At the PBEsol+DMFT level, orthorhombic CoRh (space group Amm2) (lattice parameters set to FeCo values) shows a largest instantaneous moment of a d shell of 1.502 μB.